Simulation summary

Compound & Space group & Case & Functional & Result \\
\hline
monoclinic KLiZnO$_2$ & C2/m & Zn-site Bi, substitution level 1/6 & SCAN & net spin moment of the cell 1 μB; largest spin moment on one atom 0.417 μB \\
Rb2PdI2Br4 & I4/mmm & Cl substituting for Br, 1 in 16 & HSE & theoretical widest gap near the Fermi level 1.302 eV; theoretical gap between filled and empty levels 1.302 eV \\
tetragonal Ag$_2$CuSbSe$_4$ (100) & I$\bar{4}$2m & film thickness 11.5 Å & GGA-PBEsol & work function 4.93 eV \\
hexagonal ordered LaNiGe$_{0.5}$Si$_{0.5}$ & P$\bar{6}$m2 & neutral vacant Si site, 24-site supercell & HSE & density of states within about 0.4 eV of the Fermi level 0.624 states/eV per atom \\